Computed values

Formula & Space group & Case & Theory & Remark & Result \\
\hline
Ga0.75Sc0.25N in the NaCl (B1) structure containing 12.5% gadolinium on the metal sites & - & no applied stress, one SQS realization with cell contents Ga30Sc12Gd6N48 & PBEsol & the same calculation in r2SCAN+rVV10 missed its lab check & energy difference from the wurtzite phase, E − E_wurtzite 339.0 meV per formula unit \\
an adlayer of atomic I on Si-terminated Mo5Si3(110) & - & 1.01 nm² cell & rev-vdW-DF2 & not checked against measurements & integral formation energy per adsorbate at 1.0 nm⁻², referred to gaseous I2 -1.98 eV; integral formation energy per adsorbate at 2.0 nm⁻², referred to gaseous I2 -1.96 eV; integral formation energy per adsorbate at 3.0 nm⁻², referred to gaseous I2 -1.93 eV; integral formation energy per adsorbate at 4.0 nm⁻², referred to gaseous I2 -1.76 eV; integral formation energy per adsorbate at 5.0 nm⁻², referred to gaseous I2 -1.66 eV; integral formation energy per adsorbate at 6.0 nm⁻², referred to gaseous I2 -1.58 eV \\
surface reaction Mo(CH2CHCH2)2_ads → Mo(CH2CHCH2)_ads + CH2CHCH2_ads over Mo(110) & - & - & r2SCAN+rVV10//rev-vdW-DF2 & the same calculation in rev-vdW-DF2 missed its lab check & intrinsic activation energy of the surface step, from the adsorbed reactant 1.11 eV \\
C interstitial solute at the 64° (8 -9 1 12)/(3 2 -5 -18) asymmetric GB in hcp-Ru & - & site 32 of 106, sorted from most to least stable with an ML potential, 0.8 solute atoms nm⁻² & LAK + Landauer transport & the same calculation in r2SCAN missed its lab check on pure metals' clean boundaries & ΔγGB (specific resistance change from the clean GB) 0.020 fΩ m²; RA product 0.719 fΩ m²; R̄ (incident from (8 -9 1 12) grain) 54.5 %; R̄ (incident from (3 2 -5 -18) grain) 56.4 %; area-normalized Landauer conductance 0.7718 ×10¹⁵ S/m² \\
monoclinic HfO2 & P2_1/c & F_i, spin-polarized, total moment 2 μB at charge state +1 and 1 μB at charge state 0, not the lowest-energy structure but a metastable one at charge state 0 & r2SCAN & the same atoms are lower as another defect; one charge would lose its carrier to a band; the host also self-traps holes; from an extrapolated curve; such barriers missed their lab check, and real ones can be far lower & classical barrier to hole trapping by the defect in charge state 0, from configuration-coordinate curves 0.26 eV; non-radiative hole-capture barrier by Marcus theory, starting from charge state 0 0.27 eV \\
B20 CoSi(001) / 7 atomic planes of N-terminated rock-salt TaN(111) / B20 CoSi(001) junction & - & bottom layer first, near-coincidence cell with 5, 12 and 5 surface unit cells, strain no more than 2.7%, twist angles between neighbouring crystals' close-packed directions θ1 = 7°, θ2 = 7° & r2SCAN & an idealized interface; a layer is distorted or partly rebuilt; a lower structure may exist & net Bader charge per unit area of the lower CoSi 5.3 e/nm²; net Bader charge of the TaN normalised by interface area -6.8 e/nm²; net areal Bader charge of the upper CoSi layer 1.5 e/nm² \\
single adatom of Mo on Co(0001) with one quarter of its top-layer sites taken by Cr & - & - & RPBE & not checked against measurements; the added element's arrangement is assumed & Ea for hopping along the fast-diffusion direction 0.494 eV \\
amorphous InGaZnO4 & - & O atom (bonded to 3 In and 1 Zn; 3.63 Å from the defect) at an O vacancy (charge +2; the missing O was bonded to 1 Ga and 3 Zn; nearest metals Zn at 2.1 Å, Zn at 2.6 Å, Zn at 2.7 Å, Ga at 2.9 Å and In at 3.5 Å) & LAK on r2SCAN geometries & such values missed their lab check; a learned potential made the glass & ¹⁷O C_Q -3.07 MHz \\
HfO2, tetragonal, S.G. P42/nmc, 12.5% of cation sites occupied by Si & - & no applied stress, one SQS realization with cell contents Hf28Si4O64 & HSE06 on r2SCAN+rVV10 geometries & the same calculation in r2SCAN+rVV10 missed its lab check; the monoclinic phase is strongly distorted; the tetragonal cell is distorted, and is tetragonal only on average & energy relative to the monoclinic phase 36.6 meV per formula unit \\
zinc blende AsGa & F-43m & Au_Ga & HSE06 & - & closest gold–arsenic distance, charge state 0 2.47 angstrom; distance of the Au atom from the lattice site, charge 0 0.05 angstrom; closest gold–arsenic distance, charge state -2 2.45 angstrom; distance of the Au atom from the lattice site, charge -2 0.08 angstrom \\
polar orthorhombic (Pca21) ZrO2 with Ge on 6.25% of the cation sites & - & (111) film at 0% biaxial strain, one quasi-random Zr30Ge2O64 cell, single domain, axis 1 the long one and 3 along the polarization as counted from fluorite & PBEsol & not checked against measurements & elastic modulus C44 76 GPa; elastic modulus C55 63 GPa; elastic modulus C66 100 GPa \\
gas-phase reaction MoCl3Br2⁻ → MoCl3Br + Br⁻ & - & - & ωB97M-V//ωB97X-D3(BJ) & not checked against measurements & 0 K dissociation energy 2.22 eV \\
Si–O bond cleavage in SiF3-OSiH3 (a cluster model of SiO2) by H2SO4 in aqueous solution & - & explicit solvation by 3 extra waters, 1 molar etchant in preassociated form, associative channel & B3LYP-D4/C-PCM & this method missed its lab check & G(top) − G(bottom) at 25 °C for the two points that set the ωB97M-V barrier 60.3 kJ/mol \\
m-ZrO2 (-111) slab in vacuum (P21/c, 6 cation layers) & - & H2O uptake: 2 per 44 Å² per face & LDA on r2SCAN+rVV10 geometries & not checked against measurements & energy measured from the monoclinic (P21/c) bulk and a reservoir of free H2O at 0 K 26.6 meV per cation \\
RuF5 on Al-terminated RuAl(100) & - & - & r2SCAN+rVV10//rev-vdW-DF2 & the same calculation in rev-vdW-DF2 missed its lab check on binding energies & adsorption free energy in the harmonic approximation at 200 °C and 10 Pa -7.74 eV; adsorption free energy in the harmonic approximation at 300 °C and 10 Pa -7.45 eV; adsorption free energy in the harmonic approximation at 400 °C and 10 Pa -7.16 eV \\
antipolar orthorhombic (Pbca) Hf0.5Zr0.5O2 with Ti on 6.25% of the cation sites & - & clamped to the polar phase's (001) plane at -3% biaxial strain, in its own lowest orientation, one quasi-random Hf15Zr15Ti2O64 cell & HSE06 on r2SCAN+rVV10 geometries & not checked against measurements & relative energy (polar Pca2_1 film = 0) -82.3 meV per formula unit \\
a single Cu adatom on θ-TaN(0001), with a full layer of NH in the places of the next N & - & - & transition-state theory on rev-vdW-DF2 & the same calculation in r2SCAN+rVV10 missed its lab check on barriers; an idealized termination & surface-diffusion hop rate per path, lowest-barrier direction, 25 °C 1.9e+07 s⁻¹; surface-diffusion hop rate per path, lowest-barrier direction, 100 °C 2.6e+08 s⁻¹; surface-diffusion hop rate per path, lowest-barrier direction, 250 °C 5.2e+09 s⁻¹; surface-diffusion hop rate per path, lowest-barrier direction, 400 °C 2.7e+10 s⁻¹ \\
the reaction CHCHCCCH2CHC* → CCHCH2CCCHC* + H* on Ir(111) & - & - & rev-vdW-DF2 & not checked against measurements & reaction energy with each species adsorbed separately 0.27 eV \\
formation of MoNI2* and H* from Mo(NH)I2* on the Mo/N-terminated β-Mo2N(001) slab & - & - & rev-vdW-DF2 & this method missed its lab check; the program warned about an electronic state & intrinsic activation energy of the surface step, from the adsorbed reactant 1.17 eV \\
aqueous cleavage of the Si-Si bond of Si(AsH2)(SiH3)(OH)-SiH3 (a cluster model of silicon with arsenic) by F⁻ & - & 3 additional explicit H₂O, etchant at 1 mol L⁻¹, associative reaction path & r2SCAN-D4/SMD//B3LYP-D4 & this method missed its lab check & reactant-complex free energy at 25 °C, referenced to the free reactants 16.7 kJ/mol; Gibbs free energy of the first transition state (Si-F bond formation) relative to the separated reactants at 25 °C 39.1 kJ/mol; free energy of the adduct intermediate relative to the isolated reactants at 25 °C 27.3 kJ/mol; TS2 free energy referenced to the infinitely separated reactants (Si–Si bond rupture and H transfer, 25 °C) 71.9 kJ/mol; G_rel of the product complex (25 °C, reference: infinitely separated reactants) -58.3 kJ/mol \\
Al(CH2CHCH2)(CH3)2 adsorbed on Al/Ni-terminated NiAl(110) & - & - & rev-vdW-DF2 & this method missed its lab check & energy of adsorption (negative = exothermic) -1.36 eV; formation energy (reference species: Al(s), CH4(g), H2(g)) 3.25 eV \\
the gas-phase dissociation Ta(NtBu)(NMe2) → Ta(NtBu) + NMe2 & - & - & r2SCAN-D4//ωB97X-D3(BJ) & not checked against measurements & bond dissociation energy (BDE) at 0 K 3.75 eV \\
dissociation of adsorbed CO2 into adsorbed CO and O on Rh(211) & - & - & harmonic transition-state theory on rev-vdW-DF2 & this method missed its lab check on barriers & log10 of the forward rate constant in s⁻¹ at 200 °C 6.9; log10 of the forward rate constant in s⁻¹ at 300 °C 8.0; log10 of the forward rate constant in s⁻¹ at 400 °C 8.8; log₁₀(k_−1/s⁻¹), reverse step, per site with θ = 1 for each reacting adsorbate, T = 300 °C 1.3; reactive sticking coefficient at 300 °C (log10) -2.5 \\
reaction Ir(EtCp)(cod)* → Ir(cod)* + (EtCp)* on Al/Ir-terminated IrAl(110) & - & cod: 1,5-cyclooctadiene & harmonic transition-state theory on RPBE//rev-vdW-DF2 & the saddle is mainly another motion than the bond's breaking & log₁₀(k_−1/s⁻¹), reverse step, per site with θ = 1 for each reacting adsorbate, T = 300 °C -11.8; reactive sticking coefficient at 300 °C (log10) -22.4 \\